According to r²SCAN, N on P's site next to a vacancy of P in zinc-blende InP (F-43m) (charge +1) (remark: such values missed their lab check, which had only other elements; one k-point can split like atoms by about 0.3 eV) has an initial-state P 2p core-level binding energy shift relative to the pristine crystal for an atom 6.2 Å from the defect center of 0.18 eV.

At the r²SCAN level, a Cd atom occupying a Ga lattice site neighboring a Si atom occupying a Ga lattice site in GaP (charge state 0) (remark: such values missed their lab check, which had only other elements; one k-point can split like atoms by about 0.3 eV) shows an initial-state P 2p core-level binding energy shift relative to the pristine crystal for an atom 4.2 Å from the defect center of -0.48 eV, an initial-state Ga 2p core-level binding-energy shift relative to the perfect crystal, averaged over 4 atoms 5.1 Å from the defect center of 0.18 eV and an initial-state Ga 2p core-level binding energy shift relative to the pristine crystal for an atom 5.8 Å from the defect center of 0.12 eV.